DFT results

- HfZr3C2N2 (space group Pmmm): PBEsol B_0 258 GPa
- ZrNbN2 (space group Pmma): PET-OMat-S (machine-learned potential) B_0 265 GPa
- LaNb2Al4 (space group I4/mmm): MACE-MPA-0 (machine-learned potential) B_0 105 GPa
- AgHg2InTe3Se (space group Cm): PET-MAD-S 1.6 (machine-learned potential) B_0 40 GPa